When V<sub>2</sub>ZnO<sub>6</sub> (space group Amm2) is calculated with DFT (r2SCAN), the electrons per atom (filled shells, Zn 3d) is 9.9, the band centre from the valence band top (filled shells, Zn 3d) is -4.28 eV, the electrons per atom (filled shells, V 3d) is 2.9, the band centre from the valence band top (filled shells, V 3d) is -3.47 eV, the electrons per atom (filled shells, O 2p) is 4.8 and the band centre from the valence band top (filled shells, O 2p) is -2.51 eV. When SrK<sub>8</sub>Te<sub>6</sub> (space group I-42m) is calculated with r2SCAN+rVV10, the mean Bader charge (K) is 0.77 e, the mean Bader charge (Sr) is 1.45 e and the mean Bader charge (Te) is -1.27 e.